Computed values

Calculations on an intermetallic WIr$_{5}$Al$_{4}$(110) slab in P4/mmm, No. 123 (8.2 Å film) with DFT-HSE06 (remark: doubtful) yield an electronic DOS in a window of about ±0.2 eV centered on the Fermi energy of 0.418 states/eV per atom.

Calculations on vanadium boride (VB) in I4$_{1}$/amd, No. 141 with DFT-r2SCAN yield an electronic DOS in a window of about ±0.2 eV centered on the Fermi energy of 0.320 states/eV per atom.